With r²SCAN+rVV10, we obtain for C₁₀H₁₆I₂N₄S₂Zn (space group P1̄) a N 2p orbital occupancy per atom of 3.4, a VBM-referenced center of mass of the occupied N 2p partial DOS of -5.42 eV, a H 1s orbital occupancy per atom of 0.7, a VBM-referenced center of mass of the occupied H 1s partial DOS of -6.00 eV, a Zn 3d orbital occupancy per atom of 10 and a VBM-referenced center of mass of the occupied Zn 3d partial DOS of -5.53 eV.
With DFT (r2SCAN), we obtain for FrAsP₂O₈ (space group P3̄) an O 2p orbital occupancy per atom of 5.0 and a VBM-referenced center of mass of the occupied O 2p partial DOS of -2.82 eV.
Calculations on K₃Lu(PO₄)₂ (space group P3̄) with DFT (r2SCAN) yield a K 3p orbital occupancy per atom of 6.0, a VBM-referenced center of mass of the occupied K 3p partial DOS of -11.39 eV, a Lu 5d orbital occupancy per atom of 1.3, a VBM-referenced center of mass of the occupied Lu 5d partial DOS of -3.60 eV, a Lu 4f orbital occupancy per atom of 14 and a VBM-referenced center of mass of the occupied Lu 4f partial DOS of -1.68 eV.
With r²SCAN+rVV10, we obtain for C₁₇H₁₂N₂O₃ (space group Cc) a C 2p orbital occupancy per atom of 2.7, a VBM-referenced center of mass of the occupied C 2p partial DOS of -5.15 eV, a H 1s orbital occupancy per atom of 0.7, a VBM-referenced center of mass of the occupied H 1s partial DOS of -6.34 eV, an O 2p orbital occupancy per atom of 4.7 and a VBM-referenced center of mass of the occupied O 2p partial DOS of -3.75 eV.
Calculations on C₁₁H₁₀N₂O₅ (space group P1̄) with r²SCAN+rVV10 yield a N 2p orbital occupancy per atom of 2.7 and a VBM-referenced center of mass of the occupied N 2p partial DOS of -5.56 eV.
With r²SCAN+U, we obtain for BaMnAlF₇ (space group C2/c) a Ba 5p orbital occupancy per atom of 5.9, a VBM-referenced center of mass of the occupied Ba 5p partial DOS of -11.17 eV, a Mn 3d orbital occupancy per atom of 5.1, a VBM-referenced center of mass of the occupied Mn 3d partial DOS of -1.93 eV, an Al 3p orbital occupancy per atom of 0.5 and a VBM-referenced center of mass of the occupied Al 3p partial DOS of -5.81 eV.
With r²SCAN+rVV10, we obtain for C₉H₁₀N₆O₉Zn (space group P1̄) a Zn 3d orbital occupancy per atom of 10, a VBM-referenced center of mass of the occupied Zn 3d partial DOS of -4.30 eV, a C 2p orbital occupancy per atom of 2.7, a VBM-referenced center of mass of the occupied C 2p partial DOS of -5.17 eV, an O 2p orbital occupancy per atom of 4.6 and a VBM-referenced center of mass of the occupied O 2p partial DOS of -3.58 eV.
Calculations on Ba4AgI2Br (space group P2/m) with r²SCAN+rVV10 yield an Ag 4d orbital occupancy per atom of 9.9, a mean energy of the filled silver 4d states measured from the Fermi level of -4.97 eV, a Ba 5p orbital occupancy per atom of 6.0, a mean energy of the filled barium 5p states measured from the Fermi level of -14.88 eV, an I 5p orbital occupancy per atom of 5.7 and a mean energy of the filled iodine 5p states measured from the Fermi level of -5.39 eV.
With r²SCAN+rVV10, we obtain for KEuZnTe₃ (space group Cmcm) a K 3p orbital occupancy per atom of 6.0, a mean energy of the filled potassium 3p states measured from the Fermi level of -13.71 eV, a Eu 5d orbital occupancy per atom of 1.8, a Eu 4f orbital occupancy per atom of 6.6, a mean energy of the filled europium 4f states measured from the Fermi level of -0.56 eV and a Zn 3d orbital occupancy per atom of 10.
With DFT (r2SCAN), we obtain for SmAu₃Al₇ (space group R3̄c) a Sm 5d orbital occupancy per atom of 2.4, a mean energy of the filled samarium 5d states measured from the Fermi level of -2.51 eV, an Au 5d orbital occupancy per atom of 9.5, a mean energy of the filled gold 5d states measured from the Fermi level of -6.09 eV, an Al 3p orbital occupancy per atom of 2.2 and a mean energy of the filled aluminum 3p states measured from the Fermi level of -3.78 eV.
With DFT (r2SCAN), we obtain for ordered Hf₀.₅Zr₂.₅N₂ (space group C2/m) a Hf 5d orbital occupancy per atom of 2.3, a mean energy of the filled hafnium 5d states measured from the Fermi level of -4.36 eV, a Zr 4d orbital occupancy per atom of 2.7, a mean energy of the filled zirconium 4d states measured from the Fermi level of -2.50 eV, a N 2p orbital occupancy per atom of 4.1 and a mean energy of the filled nitrogen 2p states measured from the Fermi level of -5.18 eV.
Calculations on K₄YNp₃O₁₂ (space group C2/m) with r²SCAN+U yield a K 3p orbital occupancy per atom of 6.0, a VBM-referenced center of mass of the occupied K 3p partial DOS of -12.74 eV, an Y 4d orbital occupancy per atom of 1.1, a VBM-referenced center of mass of the occupied Y 4d partial DOS of -3.42 eV, a Np 6d orbital occupancy per atom of 1.6 and a VBM-referenced center of mass of the occupied Np 6d partial DOS of -3.88 eV.